DFT results

formula & symmetry & case & method & calculated energy gap [eV] & measured \\
\hline
Cu4In2Al2S6TeSe & P1 & - & DFT-PBEsol & 0.56 & - \\
orthorhombic Au$_6$Ag$_2$Ge & Cmmm & (110)-oriented surface, 13.8 Å thin film & DFT-HSE06 & 0.00 & - \\
La2CuZnSi2 & P-6m2 & (11-20) surface, 8.3 Å film & DFT-PBEsol & 0.00 & - \\
tetragonal LaZnPO & P4/nmm & (101)-oriented surface, 3.6 Å thin film & HSEsol+SOC & 2.60 & bulk LaZnPO (P4/nmm): band gap 1.5 eV (approximate) \\
alpha-Sn & Fd-3m & (311) surface, 7.9 Å film, hydrogen-capped & DFT-HSE06 & 1.59 & bulk Sn (α (gray tin), Fd-3m): band gap 0.0 eV (zero-gap) \\
triclinic Ag$_2$PdCoF$_6$ & P-1 & - & PBEsol+U & 0.49 & - \\
rhombohedral Cd$_2$Zn$_2$S$_3$Se & R3m & - & HISS & 2.62 & - \\
NbRh & - & (101) surface slab, t ≈ 11 Å, outermost Nb atoms replaced with V & DFT-r2SCAN & 0.00 & - \\
tetragonal Cu$_2$CdSiS$_4$ & I-42m & (100)-oriented surface, 8.1 Å thin film & DFT-HSE06 & 1.29 & bulk Cu2CdSiS4 (orthorhombic, Pmn21): band gap 2.45 eV \\
tetragonal Y$_3$Rh$_2$Sn & P4/mmm & (110)-oriented surface, 9.5 Å thin film & DFT-r2SCAN & 0.00 & - \\
monoclinic CsRbCd$_2$P$_2$ & C2/m & - & DFT-HSE06 & 0.93 & - \\
monoclinic Sn$_4$Se$_3$SC$_4$N$_4$F$_4$ & Pm & - & DFT-HSE06 & 3.31 & - \\
Ti8Zn & I4/mmm & (001) surface, 7.8 Å film & DFT-PBEsol & 0.00 & - \\
rhombohedral SrIn$_2$P$_2$ & R-3m & (11-20)-oriented surface, 6.1 Å thin film & HSEsol & 0.25 & - \\
laurionite-type SrHOI & - & (110)-oriented surface, 9.2 Å thin film & DFT-HSE06 & 4.44 & - \\
rhombohedral Mg$_2$Cd$_3$SeTe$_4$ & R3m & - & DFT-r2SCAN & 1.08 & - \\
trigonal BiSb$_3$Si$_6$S$_{18}$ & P3 & - & DSH & 3.30 & - \\
Ba$_2$OHI & - & (100) surface slab, around 12 Å in thickness, indices relative to the ordered structure's axes, outermost Ba exchanged for Pb & sX-LDA & 2.58 & - \\
CoPt & - & (10-10) film, about 9 Å thick, with Ni for the outermost Pt & HSE03 & 0.00 & - \\
tetragonal ScB$_4$ & P4/mbm & (100)-oriented surface, 10.4 Å thin film & DFT-HSE06 & 0.00 & - \\
monoclinic Al$_2$O$_3$ & P2$_1$/c & (010)-oriented surface, 6.0 Å thin film & HSE12s & 5.85 & bulk Al2O3 (α (sapphire), R-3c): band gap 8.8 eV \\
Sr4NiS6 & R-3c & - & B1WC & 1.23 & - \\
Zn5S3Se2 & Imm2 & - & DFT-PBEsol & 1.64 & - \\
rhombohedral Y$_2$VRh$_3$ & R-3m & - & PBEsol+DMFT & 0.00 & - \\
monoclinic Sc$_2$W$_2$C$_3$ & C2/m & (110)-oriented surface, 9.1 Å thin film & DFT-HSE06 & 0.00 & - \\
orthorhombic ScNbPt$_2$Sn$_2$ & Pmn2$_1$ & - & HSEsol & 0.92 & - \\
tetragonal WPtNi & I4mm & (100)-oriented surface, 4.1 Å thin film & DFT-r2SCAN & 0.00 & - \\
tetragonal Zr$_4$NiZn$_3$ & P4/mmm & (110)-oriented surface, 11.5 Å thin film & SCAN+rVV10 & 0.00 & - \\
half-Heusler ZrNiGe & F-43m & (110)-oriented surface, 6.2 Å thin film & rVV10 & 0.00 & - \\
Bi2PbSnO6 & R3 & - & DD-RSH-CAM & 3.63 & - \\
MnAu$_2$Zn & - & (110) surface slab, t ≈ 9 Å, outermost Au atoms replaced with Pt & DFT-HSE06 & 0.00 & - \\
monoclinic Li$_2$MnTeO$_6$ & C2 & (100)-oriented surface, 4.7 Å thin film & DFT-HSE06 & 2.82 & - \\